Simulation summary

HSE06 predicts that BaYNaSe$_{3}$ (space group Cmcm) has a theoretical direct gap E$_{g}$,dir of 2.617 eV. SevenNet-l3i5 (machine-learned potential) predicts that Sr$_{2}$Au$_{3}$AlGa$_{4}$ (space group P$\bar{4}$m2) has an E$_{form}$ of -0.58 eV/atom. r2SCAN predicts that Sc$_{5}$Ag$_{4}$Zn (space group P4/mmm) (-1.5% [110] uniaxial strain) has an average lateral strain of 0.490 %. PBEsol+DMFT predicts that FeRhNi$_{4}$ (space group Amm2) (ε$_{biax}$ = +1% in the (001) plane) has a largest long-lived d-shell local moment in the paramagnetic state of 2.595 μ_B and a largest instantaneous d-electron local moment of 2.813 μ_B. PBEsol gives TiWO5 (space group Pmc21) (+1.5% uniaxial strain along [100], other dimensions held) a CBM effective mass of 1.10 m₀. HSE06 gives Fe2Ni2OsIr7 (space group Cmm2) an average DOS within approximately ±0.4 eV of the Fermi level of 0.552 states/eV per atom, a spin polarization near E$_{F}$ of -2.04 % and a maximum local spin moment of 3.599 μ_B. HSE06 gives Mo$_{4}$AlGeC$_{2}$ (space group P$\bar{6}$m2) (fixed Nb$_{4}$AlGeC$_{2}$ cell) a C33 of 258.2 GPa, a C44 of 73.92 GPa, a ν (Hill average) of 0.271, a v$_{L}$ (polycrystal) of 5.829 km s⁻¹, an aggregate shear-wave velocity V$_{S}$ of 3.265 km s⁻¹ and a θ$_{D}$ from the mean sound velocity of 446.2 K. rVV10 predicts that C4H3Cl2NS (space group P21/c) has a lowest q = 0 optical phonon frequency ν$_{opt}$ (minus sign if imaginary) of 22.03 cm⁻¹. SG4 predicts that BaNa$_{2}$SiS$_{3}$Se (space group P1) has a mean atomic volume of 23.9 A^3/atom. HSE06 gives WIr2Co (space group Ama2) (remark: doubtful) a lowest q = 0 optical phonon frequency ν$_{opt}$ (minus sign if imaginary) of 109.0 cm⁻¹. r2SCAN predicts that YAu$_{3}$B$_{2}$ (space group P6/mmm) has an E$_{form}$ of 0.14 eV/atom. r2SCAN+D4 gives SeS (space group P1) (P = 3 GPa) (remark: doubtful) a harmonic mean of the directional hole effective masses of 0.425 m₀. SevenNet-l3i5 (machine-learned potential) gives CsKMoOF$_{5}$ (space group Imm2) a mean atomic volume of 21.5 A^3/atom. SevenNet-l3i5 (machine-learned potential) gives Ce$_{2}$NOCl (space group P3m1) a mean atomic volume of 19.6 A^3/atom. vdW-DF3-opt1 gives WGaCl$_{6}$ (space group F$\bar{4}$3m) a mean atomic volume of 26.3 A^3/atom. r2SCAN+D3(BJ) gives C$_{10}$H$_{8}$Br$_{2}$Cl$_{2}$As$_{2}$Pt (space group P$\bar{1}$) a CBM effective mass of 0.79 m₀.